Relaxed structures from a DFT study of the step AsH3(g) → AsH2* + H* (at the two atoms of one dimer (bare Si and bare Si)) on clean Si0.75Ge0.25(001)-2×1

They can include metastable forms, forms that only their symmetry keeps from distorting, and reference structures, such as a clean host or a free molecule. Many lattices were held, and may come from another functional. Learned potentials proposed many of the starting structures, and made any amorphous part.

A slab (1 As, 27 Ge, 35 H and 85 Si atoms), relaxed in r2SCAN+rVV10 with the first 64 atoms held:
148
Lattice="15.5313 0 0 0 15.5313 0 0 0 22" pbc="T T F"
H 1.941 0.808 4.782
H 5.824 0.808 4.782
H 9.707 0.808 4.782
H 13.59 0.77 4.75
H 1.941 3.074 4.782
H 5.824 3.074 4.782
H 9.707 3.074 4.782
H 13.59 3.112 4.75
H 1.941 4.691 4.782
H 5.824 4.691 4.782
H 9.707 4.653 4.75
H 13.59 4.653 4.75
H 1.941 6.957 4.782
H 5.824 6.957 4.782
H 9.707 6.995 4.75
H 13.59 6.995 4.75
H 1.941 8.536 4.75
H 5.824 8.574 4.782
H 9.707 8.574 4.782
H 13.59 8.574 4.782
H 5.824 10.84 4.782
H 9.707 10.84 4.782
H 13.59 10.84 4.782
H 1.941 10.878 4.75
H 1.941 12.457 4.782
H 5.824 12.457 4.782
H 9.707 12.457 4.782
H 13.59 12.457 4.782
H 1.941 14.723 4.782
H 5.824 14.723 4.782
H 9.707 14.723 4.782
H 13.59 14.723 4.782
Si 1.941 1.941 5.75
Si 5.824 1.941 5.75
Si 9.707 1.941 5.75
Ge 13.59 1.941 5.75
Si 1.941 5.824 5.75
Si 5.824 5.824 5.75
Ge 9.707 5.824 5.75
Ge 13.59 5.824 5.75
Ge 1.941 9.707 5.75
Si 5.824 9.707 5.75
Si 9.707 9.707 5.75
Si 13.59 9.707 5.75
Si 1.941 13.59 5.75
Si 5.824 13.59 5.75
Si 9.707 13.59 5.75
Si 13.59 13.59 5.75
Si 0 1.941 7.123
Ge 3.883 1.941 7.123
Si 7.766 1.941 7.123
Si 11.649 1.941 7.123
Ge 0 5.824 7.123
Si 3.883 5.824 7.123
Si 7.766 5.824 7.123
Si 11.649 5.824 7.123
Si 0 9.707 7.123
Si 3.883 9.707 7.123
Si 7.766 9.707 7.123
Si 11.649 9.707 7.123
Ge 0 13.59 7.123
Ge 3.883 13.59 7.123
Si 7.766 13.59 7.123
Si 11.649 13.59 7.123
Si 7.755 0.002 8.485
Ge 11.705 0 8.52
Si 15.515 0.029 8.504
Si 3.881 3.91 8.496
Si 7.682 3.887 8.461
Si 11.681 3.88 8.459
Si 15.482 3.851 8.498
Si 0.027 7.796 8.488
Si 3.932 7.769 8.471
Ge 7.737 7.762 8.516
Ge 11.692 7.766 8.502
Si 3.881 11.623 8.489
Si 7.74 11.645 8.465
Si 11.647 11.648 8.461
Si 15.509 11.622 8.486
Ge 3.949 15.528 8.566
Si 9.693 11.634 9.748
Si 1.93 0.011 9.795
Si 1.907 3.879 9.766
Ge 9.676 3.877 9.762
Si 1.986 7.775 9.758
Si 9.729 7.758 9.818
Si 1.923 11.649 9.767
Si 9.699 15.528 9.794
Si 13.562 3.842 9.915
Si 5.786 3.895 9.909
Si 5.8 7.765 9.943
Ge 5.81 11.666 9.949
Ge 13.571 11.657 9.941
Si 13.646 0.012 9.976
Ge 13.662 7.794 9.978
Si 5.902 15.511 9.98
Si 1.929 1.946 11.099
Si 9.69 1.919 11.135
Si 1.928 5.827 11.075
Si 9.691 5.831 11.123
Si 1.943 9.711 11.094
Si 9.697 9.71 11.089
Si 1.942 13.597 11.091
Si 9.685 13.569 11.07
Si 13.54 1.944 11.352
Ge 5.785 1.958 11.365
Ge 5.799 5.821 11.38
Ge 13.616 5.773 11.388
Ge 5.843 9.681 11.421
Si 13.611 9.735 11.417
Si 5.843 13.612 11.4
Si 13.637 13.617 11.364
Si 3.723 1.854 12.643
Si 11.527 1.852 12.633
Si 11.533 5.846 12.621
Si 3.723 5.925 12.63
Si 3.747 9.561 12.646
Si 11.547 9.666 12.598
Si 0.124 9.828 12.64
Si 7.946 9.772 12.647
Si 0.118 13.475 12.626
Si 7.894 13.484 12.624
Si 3.779 13.73 12.604
Ge 11.566 13.704 12.637
Ge 0.052 2.044 12.663
Ge 7.841 2.063 12.739
Si 0.152 5.713 12.652
Ge 7.897 5.797 12.704
Si 2.857 3.891 13.368
Si 10.624 3.856 13.424
Si 0.99 7.776 13.367
Ge 2.905 11.655 13.428
Si 10.605 11.656 13.387
Si 0.98 15.504 13.394
Si 8.774 15.518 13.38
Si 10.876 7.768 13.837
Si 8.477 7.826 13.863
Si 10.998 0.036 14.097
Si 0.653 3.913 14.131
Si 3.206 7.746 14.075
Si 8.389 11.646 14.052
Si 0.597 11.657 14.104
Ge 3.279 0.003 14.219
Ge 8.373 3.924 14.348
H 11.464 7.781 15.208
H 6.29 7.852 15.696
As 7.747 8.004 16.123
H 7.887 6.5 16.333

A slab (1 As, 27 Ge, 35 H and 85 Si atoms), relaxed in rev-vdW-DF2 with the first 64 atoms held:
148
Lattice="15.5313 0 0 0 15.5313 0 0 0 22" pbc="T T F"
H 1.941 0.808 4.782
H 5.824 0.808 4.782
H 9.707 0.808 4.782
H 13.59 0.77 4.75
H 1.941 3.074 4.782
H 5.824 3.074 4.782
H 9.707 3.074 4.782
H 13.59 3.112 4.75
H 1.941 4.691 4.782
H 5.824 4.691 4.782
H 9.707 4.653 4.75
H 13.59 4.653 4.75
H 1.941 6.957 4.782
H 5.824 6.957 4.782
H 9.707 6.995 4.75
H 13.59 6.995 4.75
H 1.941 8.536 4.75
H 5.824 8.574 4.782
H 9.707 8.574 4.782
H 13.59 8.574 4.782
H 5.824 10.84 4.782
H 9.707 10.84 4.782
H 13.59 10.84 4.782
H 1.941 10.878 4.75
H 1.941 12.457 4.782
H 5.824 12.457 4.782
H 9.707 12.457 4.782
H 13.59 12.457 4.782
H 1.941 14.723 4.782
H 5.824 14.723 4.782
H 9.707 14.723 4.782
H 13.59 14.723 4.782
Si 1.941 1.941 5.75
Si 5.824 1.941 5.75
Si 9.707 1.941 5.75
Ge 13.59 1.941 5.75
Si 1.941 5.824 5.75
Si 5.824 5.824 5.75
Ge 9.707 5.824 5.75
Ge 13.59 5.824 5.75
Ge 1.941 9.707 5.75
Si 5.824 9.707 5.75
Si 9.707 9.707 5.75
Si 13.59 9.707 5.75
Si 1.941 13.59 5.75
Si 5.824 13.59 5.75
Si 9.707 13.59 5.75
Si 13.59 13.59 5.75
Si 0 1.941 7.123
Ge 3.883 1.941 7.123
Si 7.766 1.941 7.123
Si 11.649 1.941 7.123
Ge 0 5.824 7.123
Si 3.883 5.824 7.123
Si 7.766 5.824 7.123
Si 11.649 5.824 7.123
Si 0 9.707 7.123
Si 3.883 9.707 7.123
Si 7.766 9.707 7.123
Si 11.649 9.707 7.123
Ge 0 13.59 7.123
Ge 3.883 13.59 7.123
Si 7.766 13.59 7.123
Si 11.649 13.59 7.123
Si 7.756 0.001 8.498
Si 15.513 0.036 8.521
Si 15.484 3.845 8.521
Si 3.875 3.916 8.513
Si 7.678 3.888 8.472
Si 11.682 3.88 8.468
Si 0.039 7.803 8.506
Si 3.93 7.77 8.486
Ge 7.739 7.761 8.542
Ge 11.691 7.766 8.529
Si 3.879 11.617 8.505
Si 7.748 11.645 8.477
Si 11.645 11.648 8.469
Si 15.518 11.615 8.507
Ge 11.701 0.001 8.55
Ge 3.947 15.528 8.606
Si 1.913 0.011 9.841
Si 1.909 3.876 9.806
Ge 9.676 3.869 9.8
Si 1.99 7.778 9.798
Si 1.929 11.646 9.806
Si 9.699 11.629 9.776
Si 9.685 15.519 9.842
Si 13.558 3.837 9.936
Si 5.782 3.898 9.924
Si 9.728 7.755 9.874
Si 13.654 0.018 10.012
Si 5.792 7.766 9.972
Ge 13.677 7.803 10.02
Ge 5.813 11.671 9.977
Ge 13.569 11.658 9.969
Si 5.918 15.506 10.016
Si 1.926 5.827 11.126
Si 9.703 9.715 11.141
Si 1.942 13.595 11.143
Si 9.682 13.555 11.12
Si 1.92 1.945 11.158
Si 9.678 1.908 11.198
Si 9.697 5.824 11.188
Si 1.947 9.713 11.154
Si 13.526 1.95 11.39
Ge 5.778 1.964 11.404
Ge 5.798 5.819 11.426
Ge 13.623 5.764 11.438
Si 13.651 13.624 11.403
Ge 5.85 9.678 11.474
Si 13.617 9.745 11.475
Si 5.852 13.616 11.45
Si 3.716 1.847 12.709
Si 11.522 1.852 12.69
Ge 0.03 2.071 12.741
Si 0.16 5.707 12.726
Si 11.54 5.848 12.698
Si 3.718 5.932 12.697
Si 3.751 9.539 12.72
Si 11.553 9.676 12.662
Si 0.125 9.849 12.712
Si 7.959 9.794 12.717
Si 0.12 13.468 12.686
Si 7.896 13.469 12.689
Si 3.787 13.745 12.657
Ge 11.58 13.726 12.705
Ge 7.826 2.082 12.834
Ge 7.898 5.786 12.794
Si 2.843 3.893 13.437
Si 0.997 7.785 13.435
Si 8.784 15.514 13.445
Si 10.622 3.858 13.519
Ge 2.903 11.655 13.505
Si 10.595 11.667 13.466
Si 0.977 15.509 13.468
Si 8.48 7.844 13.942
Si 10.887 7.779 13.918
Si 11.02 0.054 14.215
Si 3.223 7.738 14.195
Si 0.563 11.668 14.226
Si 8.361 11.651 14.185
Ge 3.304 0 14.347
Si 0.635 3.931 14.268
Ge 8.358 3.929 14.521
H 11.494 7.797 15.295
H 6.25 7.89 15.746
As 7.712 8.028 16.213
H 7.826 6.505 16.412

A slab (1 As, 27 Ge, 35 H and 85 Si atoms), relaxed in PBEsol with the first 64 atoms held:
148
Lattice="15.5313 0 0 0 15.5313 0 0 0 22" pbc="T T F"
H 1.941 0.808 4.782
H 5.824 0.808 4.782
H 9.707 0.808 4.782
H 13.59 0.77 4.75
H 1.941 3.074 4.782
H 5.824 3.074 4.782
H 9.707 3.074 4.782
H 13.59 3.112 4.75
H 1.941 4.691 4.782
H 5.824 4.691 4.782
H 9.707 4.653 4.75
H 13.59 4.653 4.75
H 1.941 6.957 4.782
H 5.824 6.957 4.782
H 9.707 6.995 4.75
H 13.59 6.995 4.75
H 1.941 8.536 4.75
H 5.824 8.574 4.782
H 9.707 8.574 4.782
H 13.59 8.574 4.782
H 5.824 10.84 4.782
H 9.707 10.84 4.782
H 13.59 10.84 4.782
H 1.941 10.878 4.75
H 1.941 12.457 4.782
H 5.824 12.457 4.782
H 9.707 12.457 4.782
H 13.59 12.457 4.782
H 1.941 14.723 4.782
H 5.824 14.723 4.782
H 9.707 14.723 4.782
H 13.59 14.723 4.782
Si 1.941 1.941 5.75
Si 5.824 1.941 5.75
Si 9.707 1.941 5.75
Ge 13.59 1.941 5.75
Si 1.941 5.824 5.75
Si 5.824 5.824 5.75
Ge 9.707 5.824 5.75
Ge 13.59 5.824 5.75
Ge 1.941 9.707 5.75
Si 5.824 9.707 5.75
Si 9.707 9.707 5.75
Si 13.59 9.707 5.75
Si 1.941 13.59 5.75
Si 5.824 13.59 5.75
Si 9.707 13.59 5.75
Si 13.59 13.59 5.75
Si 0 1.941 7.123
Ge 3.883 1.941 7.123
Si 7.766 1.941 7.123
Si 11.649 1.941 7.123
Ge 0 5.824 7.123
Si 3.883 5.824 7.123
Si 7.766 5.824 7.123
Si 11.649 5.824 7.123
Si 0 9.707 7.123
Si 3.883 9.707 7.123
Si 7.766 9.707 7.123
Si 11.649 9.707 7.123
Ge 0 13.59 7.123
Ge 3.883 13.59 7.123
Si 7.766 13.59 7.123
Si 11.649 13.59 7.123
Si 7.758 0.002 8.484
Ge 11.706 0.001 8.531
Si 15.515 0.033 8.504
Si 15.48 3.849 8.502
Si 3.878 3.912 8.497
Si 7.677 3.887 8.46
Si 11.681 3.88 8.457
Si 0.033 7.799 8.49
Si 3.935 7.77 8.472
Ge 7.737 7.762 8.522
Ge 11.696 7.766 8.512
Si 3.881 11.621 8.49
Si 7.739 11.645 8.465
Si 11.646 11.647 8.459
Si 15.51 11.62 8.49
Ge 3.953 15.529 8.58
Si 1.924 0.015 9.804
Si 1.907 3.879 9.773
Ge 9.674 3.87 9.768
Si 1.989 7.779 9.765
Si 9.728 7.756 9.833
Si 1.925 11.65 9.772
Si 9.693 11.63 9.751
Si 9.694 15.525 9.809
Si 13.559 3.84 9.914
Si 5.781 3.898 9.906
Si 5.798 7.767 9.948
Ge 13.568 11.657 9.943
Si 13.655 0.016 9.982
Ge 13.674 7.797 9.99
Ge 5.808 11.67 9.953
Si 5.916 15.511 9.987
Si 1.922 1.949 11.113
Si 1.926 5.83 11.083
Si 9.696 5.825 11.138
Si 1.943 9.714 11.108
Si 9.7 9.713 11.102
Si 1.939 13.598 11.098
Si 9.681 13.561 11.079
Si 9.681 1.915 11.156
Si 13.534 1.948 11.353
Ge 5.783 1.963 11.366
Ge 5.8 5.821 11.384
Ge 13.624 5.768 11.396
Ge 5.847 9.682 11.429
Si 13.618 9.74 11.426
Si 5.846 13.615 11.405
Si 13.646 13.619 11.363
Si 3.721 1.84 12.649
Si 11.527 1.839 12.639
Si 11.54 5.847 12.632
Si 3.722 5.943 12.634
Si 11.554 9.666 12.604
Si 0.119 13.458 12.632
Si 7.892 13.468 12.63
Ge 11.574 13.728 12.641
Si 3.78 13.754 12.604
Ge 0.041 2.065 12.677
Si 0.16 5.695 12.668
Ge 7.899 5.787 12.722
Si 3.748 9.539 12.653
Si 0.127 9.847 12.655
Si 7.95 9.795 12.663
Ge 7.829 2.087 12.769
Si 2.839 3.894 13.33
Si 1.013 7.777 13.334
Si 10.584 11.667 13.346
Si 8.79 15.522 13.338
Si 10.601 3.852 13.401
Ge 2.899 11.656 13.402
Si 1 15.506 13.353
Si 10.868 7.771 13.839
Si 8.472 7.834 13.866
Si 10.997 0.043 14.131
Si 3.215 7.743 14.116
Si 0.597 11.661 14.142
Si 8.384 11.653 14.1
Si 0.657 3.915 14.178
Ge 3.278 0.005 14.254
Ge 8.376 3.937 14.404
H 11.463 7.788 15.222
H 6.286 7.841 15.685
As 7.75 7.971 16.136
H 7.868 6.444 16.276
